{"compound": "orthorhombic Na3S2Se2Ta", "space_group": "No. 42", "method": "r2SCAN", "mean nearest-neighbour distance of Se [Å]": 2.402}
{"compound": "orthorhombic Al2InSb3", "space_group": "No. 44", "method": "PET-OMAD-S (machine-learned potential)", "G_VRH [GPa]": 24.29, "Hill-averaged Young's modulus [GPa]": 61.85, "ν_VRH": 0.273, "Vickers hardness (empirical model) [GPa]": 3.668, "polycrystalline longitudinal elastic wave velocity v_l [km/s]": 4.026, "S-wave velocity of the polycrystalline material [km/s]": 2.249}
{"compound": "orthorhombic BrCsIRb", "space_group": "No. 44", "method": "PET-MAD-S 1.6 (machine-learned potential)", "S-wave velocity of the polycrystalline material [km/s]": 1.194, "Debye temperature (elastic) [K]": 107.9}
{"compound": "orthorhombic AgAl2GaIr2Ti3", "space_group": "No. 38", "method": "r2SCAN+D3(BJ)-ATM", "calculated E_g [eV]": 0.0}
{"compound": "tetrarooseveltite (AsBiO4)", "system": "biaxial ε_∥ = -1.5%, (110) plane", "method": "HSE06+BSE", "n at 589 nm including e–h interaction": 2.433, "experiment": "unstrained AsBiO4 (β, I41/a): refractive index 2.2 (at 589 nm, only one index listed)"}
{"compound": "trigonal AgCaF6Sc", "space_group": "No. 143", "method": "vdW-DF2", "G_VRH [GPa]": 34.99, "Hill-averaged Young's modulus [GPa]": 93.07, "C11 [GPa]": 129.3, "C12 [GPa]": 62.52, "C13 [GPa]": 75.43}
{"compound": "PbFCl-type FLaSe", "method": "LDA", "frequency of the lowest Γ-point optical mode (negative values denote imaginary frequencies) [1/cm]": 85.55}
{"compound": "orthorhombic Al3AsGa2P4", "space_group": "No. 44", "system": "biaxial ε_∥ = +1.2%, (010) plane", "method": "r2SCAN", "unit cell dimension a [Å]": 3.942, "unit-cell edge length b [Å]": 3.871, "lattice constant c [Å]": 27.85, "mass per unit volume [g/cm3]": 3.275, "average nearest-neighbour interatomic distance [Å]": 2.388, "shortest As–neighbor distance in the first coordination shell [Å]": 2.440}
{"compound": "orthorhombic Fe6Ge2SiSn3", "space_group": "No. 71", "method": "LDA", "atomic volume [Å3/atom]": 13}
{"compound": "tetragonal AsGa3P2", "space_group": "No. 115", "method": "r2SCAN", "atomic volume [Å3/atom]": 21}
{"compound": "tetragonal LuMgY", "space_group": "No. 107", "method": "r2SCAN+rVV10", "remark": "doubtful: the average over energy may be far from the value at the Fermi level itself, and can even change the other way", "density of states within about 0.2 eV of the Fermi energy [states/eV per atom]": 1.300, "mean magnitude of the group velocity on the Fermi surface [10⁵ m/s]": 2.383}
{"compound": "tetragonal MnSiZn", "space_group": "No. 129", "method": "PBEsol", "remark": "not the ground state", "C13 [GPa]": 81.21, "C33 [GPa]": 292.6, "C44 [GPa]": 28.72, "highest spin moment of any atom [μB]": 1.767, "ν_VRH": 0.333, "polycrystalline longitudinal elastic wave velocity v_l [km/s]": 5.830}
{"compound": "trigonal Cd2Se2TeZn", "space_group": "No. 156", "method": "PET-MAD-S 1.6 (machine-learned potential)", "compression modulus [GPa]": 47}
{"compound": "Li2HgBr4", "space_group": "I-42m", "system": "at 1 GPa", "method": "r2SCAN+D4", "atomic volume [Å3/atom]": 27}
{"compound": "Sn3S2BrCl", "space_group": "Cm", "system": "on the lattice of Pb3S2BrCl", "method": "HSE06", "frequency of the lowest Γ-point optical mode (negative values denote imaginary frequencies) [1/cm]": -55.78}
{"compound": "BaLaCoO4", "space_group": "I4mm", "method": "HSE06", "remark": "doubtful: it relaxed to a cell whose proportions differ from the given one's by over 8%", "density of states within about 0.2 eV of the Fermi energy [states/eV per atom]": 0.102, "spin polarization ratio near the Fermi energy [%]": 100, "highest spin moment of any atom [μB]": 2.123}
{"compound": "orthorhombic Mo2Si3Ta", "space_group": "No. 38", "method": "LDA", "calculated E_g [eV]": 0.0}
{"compound": "Ru4GeSi3", "space_group": "R3", "system": "at 2 GPa", "method": "HSE06", "calculated smallest valence-to-conduction band gap at the same k-point [eV]": 0.810}
{"compound": "monoclinic Al3InN3Sb", "space_group": "No. 6", "method": "HSE06", "density of states within about 0.2 eV of the Fermi energy [states/eV per atom]": 0.120}
{"compound": "Zr2MoMg", "space_group": "P4/mmm", "method": "vdW-DF3-opt1", "remark": "doubtful: it includes the strain energy of another functional's geometry", "heat of formation [eV/atom]": 0.0}
{"compound": "trigonal BeS3TeZn3", "space_group": "No. 156", "method": "BEEF-vdW", "heat of formation [eV/atom]": -0.7}
{"compound": "tetragonal CoNiO2Te2", "space_group": "No. 99", "system": "biaxial ε_∥ = +1.2%, (001) plane", "method": "PBEsol", "frequency of the lowest Γ-point optical mode (negative values denote imaginary frequencies) [1/cm]": 41.99}
{"compound": "monoclinic Fe2SeTa2Te5", "space_group": "No. 6", "method": "PBEsol+DMFT", "largest long-lived d-shell local moment in the paramagnetic state [μB]": 2.248, "maximum short-time (τ = 0) d-shell moment [μB]": 2.557}
{"compound": "wurtzite-kesterite Ag2S4SnZn", "system": "biaxial ε_∥ = +1.5%, (001) plane", "method": "HSE06", "remark": "without LO-TO splitting", "highest phonon wavenumber at q = 0 (without LO–TO splitting) [1/cm]": 354}